First-principles data

r2SCAN on HSE06 geometries run on m-hafnium dioxide, Sn-Sn pair (Sn_Hf–Sn_Hf), charge +1, spin 1/2, about C1 symmetry, nucleus: Hf with 7 O at 2.04 to 2.24 Å, 2.24 Å from the atom with the most spin (remark: the isotropic part lacks core polarization) finished: isotropic ¹⁷⁷Hf hyperfine coupling a = -13.5 MHz, axial ¹⁷⁷Hf hyperfine coupling b (A∥ = a + 2b) = -0.59 MHz